When the reaction Ru(chd)(CO)2* + H2 → Ru(chd)(CO)(H2)* + CO on a-HfO$_{2}$ (6.7 OH nm⁻²) bearing Ru(chd)(CO)$_{2}$* from Ru(chd)(CO)$_{3}$ → Ru(chd)(CO)$_{2}$* + CO (surface cell area 1.19 nm², p = 10 Pa) is calculated with transition-state theory on rev-vdW-DF2//r2SCAN+rVV10 (remark: not checked against measurements; one patch of a glass that a learned potential made; with estimated vibrations), the log₁₀ of the net reaction rate per surface site (s⁻¹) at 150 °C, side reactions ignored is -14.5, the log₁₀ of the net reaction rate per surface site (s⁻¹) at 250 °C, side reactions ignored is -11.1, the log₁₀ of the net reaction rate per surface site (s⁻¹) at 350 °C, side reactions ignored is -8.8 and the log₁₀ of the net reaction rate per surface site (s⁻¹) at 450 °C, side reactions ignored is -7.1.

We ran transition-state theory on optB88-vdW//r2SCAN+rVV10 on the reaction Rh(acac)3 → C15H20O6Rh* + H* (by C-H scission; Rh(acac)3 = tris(acetylacetonato)rhodium) on clean copper (111) surface (surface cell area 1.48 nm², p = 10 Pa) (remark: r2SCAN+rVV10 missed its lab check on sticking probabilities; a lower, reacted state exists; assumes that the H is carried off) and found that its log₁₀ of the net reaction rate per surface site (s⁻¹) at 150 °C, side reactions ignored is -4.1, its log₁₀ of the net reaction rate per surface site (s⁻¹) at 250 °C, side reactions ignored is -3.9, its log₁₀ of the net reaction rate per surface site (s⁻¹) at 350 °C, side reactions ignored is -3.8 and its log₁₀ of the net reaction rate per surface site (s⁻¹) at 450 °C, side reactions ignored is -3.7.

We ran transition-state theory on optB88-vdW//r2SCAN+rVV10 on the reaction Hf(NMe2)4 → Hf(NMe2)3* + NMe2* (Hf(NMe2)4 = tetrakis(dimethylamido)hafnium) at a full inhibitor layer of acetone (bound by acetone → C3H5O* + ½ H2; 4.7 per nm²) on clean tungsten (110) surface (surface cell area 1.48 nm², p = 10 Pa) (remark: not checked against measurements; a structure isn't fully relaxed; from a constrained structure, not a true saddle; the final products' energy is unknown; with estimated vibrations) and found that its log₁₀ of the net reaction rate per surface site (s⁻¹) at 150 °C, side reactions ignored is -38.8, its log₁₀ of the net reaction rate per surface site (s⁻¹) at 250 °C, side reactions ignored is -32.7 and its log₁₀ of the net reaction rate per surface site (s⁻¹) at 350 °C, side reactions ignored is -28.6.

We ran transition-state theory on r2SCAN+rVV10 on the reaction [C6H15O3Si]* + Ru(PhEt)(Et-chd) → [C6H15O3Si]Ru(PhEt)* + Et-chd (Ru(PhEt)(Et-chd) = (1-ethyl-1,4-cyclohexadiene)(ethylbenzene)ruthenium) at a full inhibitor layer of trimethoxy(propyl)silane (bound by Si(nPr)(OMe)3 → SiC6H15O3* + ½ H2; 1.9 per nm²) on bare Ru(0001) (1.57 nm² cell, gas at 10 Pa) (remark: not checked against measurements; a spectator ligand has slipped on or left its metal; from a constrained structure, not a true saddle; the products lie above the transition state; with estimated vibrations) and found that its log₁₀ of the net reaction rate per surface site (s⁻¹) at 150 °C, side reactions ignored is -20.6, its log₁₀ of the net reaction rate per surface site (s⁻¹) at 250 °C, side reactions ignored is -16.3 and its log₁₀ of the net reaction rate per surface site (s⁻¹) at 350 °C, side reactions ignored is -13.6.

We ran transition-state theory on optB88-vdW//r2SCAN+rVV10 on the reaction O-H* + Ru(tmm)(CO)3 → O-Ru(CO)3(tmm·H)* (Ru(tmm)(CO)3 = tricarbonyl(trimethylenemethane)ruthenium) at a full inhibitor layer of benzoic acid (bound by PhCOOH + OH* → C7H5O2* + H2O; 3.4 per nm²), less one molecule per cell, on amorphous SiO$_{2}$ with 4.1 OH/nm² (surface cell area 1.45 nm², p = 10 Pa) (remark: not checked against measurements; one patch of a glass that a learned potential made; the product can fall back, so it assumes a further step that takes 1 s; the slab has a lower form; with estimated vibrations) and found that its log₁₀ of the net reaction rate per surface site (s⁻¹) at 150 °C, side reactions ignored is -18.7, its log₁₀ of the net reaction rate per surface site (s⁻¹) at 250 °C, side reactions ignored is -17.9 and its log₁₀ of the net reaction rate per surface site (s⁻¹) at 350 °C, side reactions ignored is -17.3.

We ran transition-state theory on r2SCAN+rVV10 on the reaction Mo(CO)6 → Mo(CO)5* + CO* at a full inhibitor layer of 1-octanethiol (bound by OctSH → C8H17S* + ½ H2; 5.6 per nm²) on bare TiN(100) (1.78 nm² cell, gas at 10 Pa) (remark: not checked against measurements; from a constrained structure, not a true saddle; other bonds change too; the final products' energy is unknown; with estimated vibrations) and found that its log₁₀ of the net reaction rate per surface site (s⁻¹) at 150 °C, side reactions ignored is -101.1, its log₁₀ of the net reaction rate per surface site (s⁻¹) at 250 °C, side reactions ignored is -82.2 and its log₁₀ of the net reaction rate per surface site (s⁻¹) at 350 °C, side reactions ignored is -69.3.